First-principles data

With AM05, we obtain for orthorhombic FeOs3In12 [Amm2, no. 38] an enthalpy of mixing ΔH_mix from the P42/mnm end members OsIn3 and FeIn3 of 3.258 meV per atom.